Formula & Space group & Case & Theory & Result \\
\hline
CrNi$_6$Sn & P4/mmm, No. 123 & - & PET-OMat-S (machine-learned potential) & bulk modulus 175 GPa \\
AsSb & C2/m & - & GGA-PBEsol & mean distance from the Sb site to its 3 nearest neighbours 2.794 Å \\
nitrosyl bromide (NOBr) & Pnma, No. 62 & - & DFT-LDA & bulk modulus 25 GPa \\
Mg$_2$TiSiN$_4$ & Pmn2$_1$, No. 31 & +0.5% biaxial strain in the (001) plane & DD-RSH-CAM & calculated smallest direct gap 5.117 eV \\